We ran r²SCAN+D3(BJ)-ATM on Ga substituting for Zn in Rb2ZnAsH [P21/m] (1 in 6) and found that its net spin magnetization integrated over the cell is 1 Bohr magnetons and its largest atomic spin magnetic moment is 0.045 Bohr magnetons.